When hexagonal close-packed osmium ((0001)-plane biaxial strain: +1.6%, cell clamped out of plane) is calculated with DFT (PBEsol), the intrinsic resistivity at 300 K is 8.2 micro-ohm cm. Experiment gives unstrained Os (hcp, P63/mmc) a resistivity of 9.5 μΩ cm (273 K).
We ran DFT (PBEsol) on tetragonal Hg2 Mg1 S3 (I$\bar{4}$m2) and found that its elastic Debye temperature θ$_D$ is 192.4 K.
We ran r2SCAN meta-GGA on rhombohedral diyttrium carbide (R$\bar{3}$m) (-2% isotropic strain within the (0001) plane) and found that its electronic density of states near the Fermi level (within about 0.2 eV) is 0.752 states/eV per atom, its average Fermi velocity is 2.548 10⁵ m/s, its Drude plasma energy ħω_p averaged over directions is 2.611 eV, its ab-plane unscreened plasma frequency is 2.967 eV, its ħω_p,c is 1.686 eV and its product of resistivity and electron mean free path, averaged over directions is 19.47 10⁻¹⁶ Ω m².
When trigonal palladium ditelluride (P$\bar{3}$m1) (+1.2% isotropic strain within the (0001) plane) is calculated with PET-MAD-S 1.6 (machine-learned potential), the E(ε) − E(0) is 2.371 meV/atom and the average of the two in-plane principal stresses (tension taken as positive) is 1.240 GPa.
When tetragonal Nb1 Pt1 Ru1 Ti1 (P4mm) is calculated with PET-MAD-S 1.6 (machine-learned potential) (remark: without LO-TO splitting), the highest phonon wavenumber at q = 0 (without LO–TO splitting) is 277 1/cm.
When K3BrO (Pm-3m) is calculated with GLLB-SC, the theoretical E$_{gap}$ is 4.39 eV.
We ran PW91 on rock-salt MgSe (Fm-3m) (at 1.5 GPa) and found that its mean atomic volume is 20.4 Å3/atom.
When cubic carbon (Fd$\bar{3}$m) (+1.6% isotropic strain within the (001) plane) is calculated with SCC-DFTB (tight binding), the directional harmonic mean hole mass ⟨1/m$_h$*⟩⁻¹ is 0.427 m_0, the E(ε) − E(0) is 11.21 meV/atom and the average of the two in-plane principal stresses (tension taken as positive) is 19.38 GPa. Experiment gives C (diamond, Fd-3m) a hole mass of 1.1 m_e (single crystal, 1e+16 carriers per cm³, 300 K, type IIb, p-type, optical).